Calculated properties

[HSE06-D3(BJ)//r2SCAN+rVV10] silanol-terminated SiO₂(101) in the α-cristobalite structure, αOH = 4.9 OH/nm² (single silanols only), reaction Hf-O-H* + InMe3 → Hf-O-InMe2* + CH4 (next cycle's ligand exchange; following O-H* + HfCl4 → O-HfCl3* + HCl and then O-HfCl3* + H2O → O-HfCl2(OH)* + HCl and then O-HfCl2(OH)* + H2O → O-HfCl(OH)2* + HCl and then O-HfCl(OH)2* + H2O → O-Hf(OH)3* + HCl; the grafted Hf is bonded to one O and one OH of the surface), lateral cell area of 1.63 nm² (remark: not checked against measurements): adsorption energy before reaction (negative if bound) = -0.91 eV, E(separated products) − E(separated reactants) = -1.47 eV, reaction energy from separated reactants to separated products, best site found = -1.57 eV, reaction energy to the adsorbed product state, referenced to the separated reactants, before desorption = -1.60 eV, energy of desorption of the gaseous product = 0.12 eV
[r2SCAN with a full core hole] reduced-density amorphous InGaZnO₄ (ρ = 5.24 g cm⁻³), O atom (neighbours In at 2.13 Å (which has 5 O), In at 2.15 Å (6 O), In at 2.16 Å (6 O)), quenched structure 2, no defects, broadening of 1 eV, energy axis shifted so the ZnO peak matches experiment (remark: not checked against measurements; a learned potential made the glass): oxygen K-edge photoabsorption cross section at peak 1 of 3 = 1.22 Mb, absolute height of the 2nd of 3 peaks in the oxygen K-edge absorption spectrum = 0.69 Mb, oxygen K-edge X-ray absorption cross section at peak 3 of 3 = 0.48 Mb